Computed values

hydroxylated α-cristobalite SiO2(101) (single silanols, 4.9 OH/nm²), reaction Al-O-H* + Sn(NMe2)4 → Al-O-Sn(NMe2)3* + HNMe2 (next cycle's ligand exchange; following O-H* + AlMe3 → O-AlMe2* + CH4 and then O-AlMe2* + H2O → O-AlMe(OH)* + CH4 and then O-AlMe(OH)* + H2O → O-Al(OH)2* + CH4; the grafted Al is bonded to one O and one OH of the surface), 1.63 nm² cell / r²SCAN+rVV10 (remark: not checked against measurements; the starting surface has a lower form) / energy of the separated products relative to the separated reactants: -1.25 eV / energy of reaction ΔEr at the most favourable site studied (reactants and products both separated): -1.45 eV / reaction energy ΔE from non-interacting reactants to adsorbed products, desorption not included: -2.12 eV / desorption energy E_des of the gaseous product: 0.87 eV
the reaction HCOOH* → COOH* + H* on Ru(0001) precovered with 5.9 CO per nm², 1.02 nm² cell / optB88-vdW//rev-vdW-DF2 (remark: not checked against measurements) / ΔE of reaction with adsorbates at infinite separation: -0.54 eV
GeS2 glass, reaction Ge-S + HCl → Ge-Cl + H-S of one molecule with one Ge-S bond, at one 2.15 Å bond picked for a low transition state, with the attacked Ge bonded to 3 S, and the leaving S to 2 Ge at an angle of 105° to the bond / r²SCAN+rVV10 (remark: this method missed its lab check on reaction energies; a learned potential made the glass; other bonds change too; the molecule splits at another bond first; includes a settling of the glass itself) / reaction energy relative to the gas-phase molecule and the pristine glass (negative = exothermic): -1.24 eV
organosilicate glass (SiCOH) with CH3/Si = 1 (Si22C22O33H66 model), reaction Si-CH3 + HBr → Si-Br + CH4 of one molecule with one Si-CH3 bond, at one 1.85 Å bond picked for a low transition state, with the attacked Si bonded to 2 O and 2 C, and the leaving C to 3 H and 1 Si at angles of 111°, 111° and 113° to the bond / r²SCAN on r²SCAN+rVV10 geometries (remark: the same calculation in r2SCAN+rVV10 missed its lab check on reaction energies; the glass is a bond-switching model) / ΔEr (free gas + empty glass → reacted glass + free gaseous byproduct, < 0 if favorable): -1.09 eV
dissociation step *CNH2 → *NH2 + *C on the Si-terminated (110) facet of Mo5Si3 / RPBE//rev-vdW-DF2 (remark: not checked against measurements) / ΔE of reaction with adsorbates at infinite separation: 0.21 eV
PH2* → PH* + H* on Rh(100) / RPBE//rev-vdW-DF2 (remark: not checked against measurements) / ΔE of reaction with adsorbates at infinite separation: -1.34 eV
breakdown of Ru(C2H5)F4 already adsorbed on Al/Ru-terminated RuAl(110) into RuF4* and C2H5* / optB88-vdW//rev-vdW-DF2 (remark: this method puts whole depositions too far uphill) / ΔE of reaction with adsorbates at infinite separation: -0.25 eV
elementary step *MoF6 + *Si(CH3)3 → *MoF5 + *SiF(CH3)3 on the Mo(110) surface / optB88-vdW//rev-vdW-DF2 (remark: this method puts whole depositions too far uphill; an adsorbed state has a lower form, perhaps behind a barrier) / ΔE of reaction with adsorbates at infinite separation: -1.41 eV
unpassivated Co(0001) surface, reaction TiCl2* → TiCl* + Cl* (further dissociation; following TiCl4 → TiCl3* + Cl* and then TiCl3* → TiCl2* + Cl*; the grafted Ti is bonded to four Co of the surface), 0.84 nm² cell / RPBE//r²SCAN+rVV10 (remark: not checked against measurements) / energy change of the reaction: 0.40 eV
*CH3OH → *CH2OH + *H on CH2CHCH2*-precovered Ir(111), 2.9 CH2CHCH2* nm⁻², 1.03 nm² cell / optB88-vdW//rev-vdW-DF2 (remark: not checked against measurements) / ΔE of reaction with adsorbates at infinite separation: 0.04 eV
NiSi(010) surface step CH3CH(CH3)NCCH2(ad) → CH3C(CH3)NCCH2(ad) + H(ad) (Ni/Si-terminated, cell edges b < a < c) / optB88-vdW//rev-vdW-DF2 (remark: not checked against measurements) / ΔE of reaction with adsorbates at infinite separation: 0.15 eV
hydroxylated α-Al2O3(0001), with 15.3 bridging OH per nm², reaction O-H* + CoCp(CO)2 → O-Co(CO)2* + CpH (first ligand exchange), 1.37 nm² cell / r²SCAN+rVV10 (remark: not checked against measurements; other bonds change too) / overall reaction energy, from separated reactants to separated products: 0.75 eV